PBEsol ΔSCF on r²SCAN+rVV10 geometries run on clean (0001) face of Al₂O₃ in the alpha phase, surface Al atom (bonded to 5 O; 1.5 Å below the adsorbate-free surface's top heavy atom) beside intact adsorbed BCl3, θ = 0.73 nm⁻² (remark: its lab check passed, but had no case like this; at best metastable, as a reacted form is lower; a bond of the surface opens) finished: Al 2p3/2 binding energy shift relative to the substrate peak = 0.31 eV